First-principles data

With PBEsol+DMFT, we obtain for Ca2MnV2O8 (space group C2/m, No. 12) a largest lasting magnetic moment of any d shell in the paramagnetic regime of 2.927 Bohr magnetons and an instantaneous d-shell moment (maximum over sites) of 3.106 Bohr magnetons.

With PBEsol+DMFT, we obtain for BaMg2MnSe4 (space group P21/m, No. 11) a largest lasting magnetic moment of any d shell in the paramagnetic regime of 4.692 Bohr magnetons and an instantaneous d-shell moment (maximum over sites) of 4.725 Bohr magnetons.

Calculations on a Zn atom occupying a Mn lattice site in YMn2O6 (space group P-31m, No. 162) (1/6 substitution) with PBEsol+DMFT yield a largest lasting magnetic moment of any d shell in the paramagnetic regime of 2.668 Bohr magnetons and an instantaneous d-shell moment (maximum over sites) of 2.963 Bohr magnetons.

With PBEsol+DMFT, we obtain for the (110) facet of Mn2AgAl3 (space group P4/mmm, No. 123) (7.8 Å thick film) a largest lasting magnetic moment of any d shell in the paramagnetic regime of 3.324 Bohr magnetons and an instantaneous d-shell moment (maximum over sites) of 3.502 Bohr magnetons.